manganese phosphorus trisulfide [C2/m, no. 12] by rVV10 (remark: not the ground state) -> magnetic moment 1.00 μB/atom